With LC-ωPBE-D3(BJ)/SMD//B3LYP-D4 with no outer waters, we obtain for the aqueous conversion of [Co(HO2)(OH)(H2O)4] (octahedral, quartet, ligand bound by 1 O, protonated at O) to [Co(H2O2)(OH)2(H2O)2] (trigonal bipyramidal, quartet, ligand bound by 1 OH, protonated at O and coordinated O) (balanced by liquid water; ligand, in any protonation state: peroxide) (remark: not checked against measurements) a standard Gibbs free energy change at 25 °C of -4.4 kJ/mol.

With ωB97M-V//ωB97X-D3(BJ), we obtain for gaseous Mo(OH)3⁺ (triplet, cation of: trihydroxomolybdenum) (remark: a ground state's spin is unsure) a relative electronic energy of the singlet (triplet = 0) of 0.06 eV.

With transition-state theory on r2SCAN+rVV10, we obtain for the reaction N-[C2H6ClSi]* + MoO2Cl2 → N-MoOCl2(O[C2H6ClSi])* at a full inhibitor layer of dichlorodimethylsilane (bound by SiMe2Cl2 + H* → SiC2H6Cl* + HCl; 2.6 per nm²) on amorphous Si3N4 surface with 4.3 NH2 nm⁻² and 4.3 NH nm⁻² (at a gas pressure of 10 Pa, in a 1.16 nm² simulation cell) (remark: not checked against measurements; an unconfirmed saddle; its edge-sharing tetrahedra may be unusually reactive; one patch of a glass that a learned potential made; the slab has a lower form; with estimated vibrations) a log10 of the net rate per site in s⁻¹ at 250 °C, ignoring competing reactions of -15.9, a log10 of the net rate per site in s⁻¹ at 400 °C, ignoring competing reactions of -12.8 and a log10 of the net rate per site in s⁻¹ at 550 °C, ignoring competing reactions of -11.0.

Calculations on an O atom (bonded to 3 Ga and 1 Zn; to 2 Ga and 2 Zn without the defect; 2.46 Å from the defect) at interstitial H (charge -1; as H on metal; nearest metals Ga at 1.6 Å, Ga at 2.4 Å, Ga at 2.9 Å, Ga at 3.0 Å and Zn at 3.1 Å) in non-crystalline Ga-Zn oxide of metal composition Ga:Zn = 5:1 with HSE06 on r2SCAN geometries (remark: such values missed their lab check; a learned potential made the glass; usually not the lowest form at this charge) yield a ¹⁷O C_Q of -4.27 MHz.

With ωB97M-V//r2SCAN+rVV10, we obtain for atomic N adsorbed on α-quartz SiO2(0001) with 9.7 geminal silanols per nm² (surface coverage 0.70 /nm²) (remark: the same calculation in r2SCAN+rVV10 missed its lab check; at best metastable, as a reacted form is lower in r2SCAN+rVV10) an adsorption energy, negative when adsorption is favourable of -0.10 eV and an adsorption energy with respect to 1/2 N2(g) of 4.91 eV.

Calculations on dissociative ionization of gaseous V(OH)2 by electron impact to give V(OH) + OH⁺ + 2 e⁻ with CCSD(T)//ωB97X-D3(BJ) (remark: not checked against measurements) yield a 0 K thermochemical limit for the reaction of 18.34 eV.

Calculations on the reaction F(g) → F(surface) on initially bare AlN(10-10), after adsorbing 2.2 F per nm² (0.93 nm² cell) with HSE06//r2SCAN+rVV10 (remark: not checked against measurements) yield a mean energy of reaction for building up this coverage from zero of -4.63 eV.

Calculations on Si3Ge (P-4m2) containing 1.5×10²¹ Te atoms/cm³ in place of 12.5% of the Ge atoms (chemically ordered alloy, periodic neutral impurities, r2SCAN lattice of the undoped host) with r²SCAN (remark: not checked against measurements; rough, as the carriers share unlike valleys) yield an average linear lattice strain if the cell were allowed to relax of 0.450 %, a c-axis lattice strain upon cell relaxation of 0.680 %, an in-plane lattice strain (⊥ c) on relaxing the cell of 0.335 %, a relative change in lattice parameter per unit dopant concentration of 2.99 Å3 and a calculated band gap change due to dopant-induced lattice strain alone of 0.013 eV.

With scalar-relativistic ωB97M-V, we obtain for the boron–mercury neutral-atom pair in isolation (state: lowest found, energy reference: free atoms) (remark: not checked against measurements) a potential energy of interaction with the atoms 0.5 Å apart of 656.0 eV, a potential energy of interaction with the atoms 0.6 Å apart of 378.9 eV, a potential energy of interaction with the atoms 0.7 Å apart of 222.6 eV, a potential energy of interaction with the atoms 0.8 Å apart of 132.6 eV, a potential energy of interaction with the atoms 0.9 Å apart of 80.93 eV and a potential energy of interaction with the atoms 1 Å apart of 50.55 eV.

With r²SCAN, we obtain for P on O's site in rutile GeO2 (P42/mnm) a d_min(P–O), q = +5 of 1.61 angstrom, an off-center displacement of P (charge state +5) of 1.45 angstrom, a d_min(P–O), q = +3 of 1.65 angstrom, an off-center displacement of P (charge state +3) of 1.25 angstrom, a d_min(P–Ge), q = 0 of 2.12 angstrom and an off-center displacement of P (charge state 0) of 0.38 angstrom.

With one-shot HSE06 on r2SCAN+rVV10 orbitals and geometries, we obtain for a freestanding (011)-oriented HfO2 thin film 6 cation layers thick, cut from the ferroelectric orthorhombic Pca2_1 phase (P ∥ c, OH⁻(ads) on the P+ face and H⁺(ads) on the P− face, 1 of each per 37 Å² cell) (remark: not checked against measurements; sensitive to the arrangement of H; the k-mesh can miss a band edge) an electron affinity χ of the positively poled surface, referenced to the bulk conduction band minimum of 1.93 eV and an EA (bulk band edge, negative polar face) of 0.75 eV.

With DD-RSH-CAM, we obtain for a Na-on-Mo substitution (NaMo) in molybdenite (MoS2) (#194) a d_min(Na–S), q = 0 of 2.54 angstrom, an off-center displacement of Na (charge state 0) of 0.03 angstrom, a d_min(Na–S), q = -1 of 2.55 angstrom, an off-center displacement of Na (charge state -1) of 0.01 angstrom, a d_min(Na–S), q = -2 of 2.54 angstrom and an off-center displacement of Na (charge state -2) of 0.03 angstrom.

Calculations on Al on W's site in free-standing monolayer 2H-WSe2 with rev-vdW-DF2 (remark: such values missed their lab check) yield a (−/2−) thermodynamic transition level above the valence band edge of 1.68 eV, a (−/2−) thermodynamic transition level below the conduction band edge of -0.08 eV and a vacuum-aligned ε(-1/-2) of -3.64 eV.

Calculations on a Ga atom (neighbours O at 1.86, 1.90, 1.92, 2.03 and 2.05 Å; nearest metal Zn at 2.70 Å; 3.94 Å from the defect) at interstitial H (charge +1; as a hydroxyl; nearest metals Zn at 2.5 Å, In at 2.7 Å, In at 2.7 Å, In at 2.7 Å and Zn at 2.9 Å) in amorphous In-Ga-Zn oxide (In:Ga:Zn = 2:1:3) with HSE06 on r2SCAN geometries (remark: such values missed their lab check; a learned potential made the glass; includes a lasting rearrangement of the glass) yield a quadrupole interaction constant C_Q of the ⁷¹Ga nucleus of -27.3 MHz and an electric field gradient asymmetry parameter of 0.45.

With harmonic transition-state theory on RPBE//rev-vdW-DF2, we obtain for the reaction Rh(Cp)* → Rh(cyclo[CCHCHCHCH])* + H* on Si-terminated MnP-type RhSi(011) (axes b < a < c) (remark: the barrier may be too low, as DFT didn't follow the whole path) a log10 of the forward rate constant in s⁻¹ at 200 °C of -8.1, a log10 of the forward rate constant in s⁻¹ at 300 °C of -4.5, a log10 of the forward rate constant in s⁻¹ at 400 °C of -2.0 and a 300 °C reverse rate constant per site at unit coverages, log10(k/s⁻¹) of 2.8.

Calculations on CaNiN (P42/mmc) (r2SCAN structure) with PBEsol + Boltzmann transport with a constant mean free path (remark: the same calculation in r2SCAN missed its lab check; a component's sign depends on the scattering that is assumed; so anisotropic that a polycrystal's value can lie far from the mean; numerically unsure, as it hardly conducts in one direction) yield an ordinary R_H (B ∥ a, B → 0, 295 K) of 3.44 ×10⁻¹⁰ m³/C, a low-field ordinary Hall coefficient R_H at 295 K for B ∥ c of -0.099 ×10⁻¹⁰ m³/C and an orientation-averaged normal Hall coefficient at 295 K (low field, negative for n-type conduction) of 2.26 ×10⁻¹⁰ m³/C.